Calculated properties

optB88-vdW on rev-vdW-DF2 geometries predicts that an ordered monolayer of the thiol C2H6S (R-SH → RS* + ½ H2, R = ethyl) on bare Al(111) (4.84 molecules per nm², 1 per cell) (remark: this kind of calculation missed its lab check; such changes were mostly too negative; noisy by about 0.05 eV; a thicker slab binds a little more weakly) has a change in work function on coating of -0.88 eV.

BEEF-vdW on rev-vdW-DF2 geometries gives an ordered monolayer of the thiol C7H8S (R-SH → RS* + H*, R = benzyl, H* on a surface anion) on adsorbate-free AlN(10-10) (Γ = 4.32 molecules nm⁻², 2/cell) (remark: this kind of calculation missed its lab check; such changes were mostly too negative) a change in work function on coating (the step in the vacuum level, with no band bending) of -0.20 eV.

r²SCAN+rVV10 on rev-vdW-DF2 geometries predicts that an ordered monolayer of the alcohol C10H5F17O (R-OH → RO* + ½ H2, R = 1H,1H,2H,2H-perfluorodecyl) on pristine (111) facet of Ir (Γ = 2.62 molecules nm⁻², 1/cell) (remark: this kind of calculation missed its lab check; such changes were mostly too negative) has a change in work function on coating of -0.28 eV.

BEEF-vdW on rev-vdW-DF2 geometries predicts that an ordered monolayer of the phosphonic acid C18H39O3P (R-PO(OH)2 → RPO3H* + ½ H2, R = octadecyl) on pristine (111) facet of Rh (Γ = 3.22 molecules nm⁻², 1/cell) (remark: this kind of calculation missed its lab check; such changes were mostly too negative) has a change in work function on coating of -1.45 eV.

rev-vdW-DF2 predicts that an ordered monolayer of the alcohol C8H18O (R-OH → RO* + H*, R = octyl, H* on a surface anion) on pristine m-ZrO2(-111) (Γ = 2.25 molecules nm⁻², 1/cell) (remark: this kind of calculation missed its lab check; such changes were mostly too negative) has a change in work function on coating (the step in the vacuum level, with no band bending) of -1.05 eV.

rev-vdW-DF2 predicts that an ordered monolayer of the carboxylic acid C5H10O2 (R-COOH → RCOO* + H*, R = butyl, H* on a surface anion) on clean α-Al2O3(0001) surface (Γ = 3.41 molecules nm⁻², 2/cell) (remark: this kind of calculation missed its lab check; such changes were mostly too negative) has a change in work function on coating (the step in the vacuum level, with no band bending) of -0.70 eV.

optB88-vdW on rev-vdW-DF2 geometries predicts that an ordered monolayer of the alcohol C10H5F17O (R-OH → RO* + H*, R = 1H,1H,2H,2H-perfluorodecyl, H* on a surface anion) on adsorbate-free rutile-type TiO2(110) (Γ = 3.49 molecules nm⁻², 2/cell) (remark: this kind of calculation missed its lab check; sensitive to the slab's thickness; such changes were mostly too negative; protons moved, so the layer isn't quite the equation's product) has a change in work function on coating (the step in the vacuum level, with no band bending) of -0.17 eV.

r²SCAN+rVV10 on rev-vdW-DF2 geometries gives an ordered monolayer of the amine C6H7N (R-NH2 → RNH2*, R = phenyl) on bare Ta(110) (4.35 molecules per nm², 2 per cell) (remark: this kind of calculation missed its lab check; such changes were mostly too negative; not every molecule is bonded to the surface; a ring has leant over, and binds through its carbons) a change in work function on coating of -1.91 eV.